At the r²SCAN level, interstitial N at the coincidence interface of tetragonal MoSi2(110) with N-terminated TiN(111) (areal solute density 1/0.71 nm⁻², commensurate 4:9 surface cells, θ = 0.1°, ε(TiN) = 0.9%, 0.6%) (remark: not checked against measurements; an idealized interface, with no sites tried inside the TiN; the fracture surfaces are metastable) shows a free-surface segregation energy from an interstitial site in bulk MoSi<sub>2</sub> (negative if bound), solute on the MoSi<sub>2</sub> fracture surface of -4.41 eV.
According to r²SCAN-D4//ωB97X-D3(BJ), the gas-phase dissociation SiMe3(dmp) → SiMe2(dmp) + CH3 (dmp: 3-dimethylaminopropyl) (remark: not checked against measurements) has a 0 K bond dissociation energy of 3.57 eV.
According to RPBE//r²SCAN+rVV10, the removal of one surface atom as NiCl2(g) on initially clean Ni(111) after adsorption of 14.4 Cl atoms per nm² (0.62 nm² supercell) (remark: not checked against measurements; a rebuilt layer, which a real surface needn't reach; an upper bound; its electronic state is in doubt) has a removal energy of the most easily removed site found, with surface species providing any ligands of -0.06 eV.
According to r²SCAN on HSE06 geometries, a pair made of interstitial hydrogen and aluminum substituting for hafnium (H<sub>i</sub>–Al<sub>Hf</sub>) in monoclinic hafnium oxide [P2<sub>1</sub>/c] (charge +1, spin 1/2, about C1 symmetry, nucleus: Hf with 7 O at 2.02 to 2.25 Å, 2.2 Å from the atom with the most spin) (remark: a lower, rearranged state exists) has an integrated spin magnetization in the atom's Voronoi volume of -0.007 electrons.
At the optB88-vdW//r²SCAN+rVV10 level, the reaction O-H* + Hf(NEtMe)4 → O-Hf(NEtMe)3* + HNEtMe (Hf(NEtMe)4 = tetrakis(ethylmethylamido)hafnium) at a full inhibitor layer of butylphosphonic acid (bound by BuPO3H2 + OH* → PC4H10O3* + H2O; 3.4 per nm²) on amorphous SiO2 with 4.1 OH per nm² (1.45 nm² cell) (remark: not checked against measurements; from a constrained structure, not a true saddle; one patch of a glass that a learned potential made; the slab has a lower form) shows a ΔE‡ relative to the separated reactants of 4.17 eV and an activation energy E<sub>a</sub> referenced to the adsorbed state of 5.55 eV.
At the HSE06 on r²SCAN geometries level, an O atom (bonded to 2 In and 1 Ga; to 3 In and 1 Ga without the defect; 2.84 Å from the defect) at an O vacancy holding one H (charge +1; as H on metal; the missing O was bonded to 2 In and 2 Zn; nearest metals Zn at 1.7 Å, Zn at 2.0 Å, In at 2.1 Å, In at 3.0 Å and In at 3.5 Å) in amorphous InGaZnO<sub>4</sub> quenched at 270 K/ps (remark: such values missed their lab check; a learned potential made the glass) shows a NQCC C_Q for ¹⁷O of 4.66 MHz.
At the r²SCAN+rVV10 level, (0001)-oriented wurtzite AlN between shorted (111)-oriented iridium electrodes (8 cation layers thick, fcc Ir strained to match the film, abrupt interfaces, single domain) (remark: not checked against measurements) shows an E<sub>z</sub> in the film (+z along the out-of-plane polarization) of 1.1 MV/cm.
At the CCSD(T)//ωB97X-D3(BJ) level, gaseous VI (name: vanadium monoiodide) (remark: not checked against measurements; not a one-electron transition, so may not be a spectrum's first strong band) shows a first vertical ionization energy of 7.25 eV.